Computed values

| Formula | Space group | Case | Functional | Distance from Ca to its farthest first-shell neighbor [Å] | Strain averaged over the two transverse directions [%] |
|---|---|---|---|---|---|
| Br4CaCl2Li2Mg | #1 | uniaxial strain ε = -2% along [010] | DFT (r2SCAN) | 2.929 | 0.609 |
| CaClI | #12 | uniaxial strain ε = +1.5% along [001] | HSE06+D3 | 2.762 | -0.332 |